With r2SCAN+rVV10, we obtain for a surface Zn atom (bonded to 2 O, and to 2 Cl of the adsorbate; 1.3 Å above the adsorbate-free surface's top heavy atom) beside the adsorbed product of the step TiCl3* → TiCl2* + Cl* (earlier: TiCl4 dissociates at its bond to Cl) on clean (10-10) surface of wurtzite ZnO (surface concentration Γ = 0.75 nm⁻²) (remark: the product may have lower forms) a shortest bond length Zn-O of 2.02 Å, a longest bond length Zn-O of 2.06 Å, a shortest bond length Zn-Cl (to the adsorbate) of 2.25 Å and a longest bond length Zn-Cl (to the adsorbate) of 2.29 Å.

With r2SCAN+rVV10, we obtain for a Zn atom (bonded to 2 O of the surface) of the adsorbed product of the step O-H* + O-ZnEt* → (O)2Zn* + C2H6 (earlier: ZnEt2 binds at O-H and loses Et as C2H6) on hydroxylated monoclinic HfO2(-111) surface (2.3 terminal OH/nm², 2.3 bridging OH/nm²) (surface concentration Γ = 0.76 nm⁻²) (remark: the product may have lower forms) a shortest bond length Zn-O (to the surface) of 1.75 Å, a longest bond length Zn-O (to the surface) of 1.79 Å and a height above the adsorbate-free surface's top heavy atom of 0.2 Å.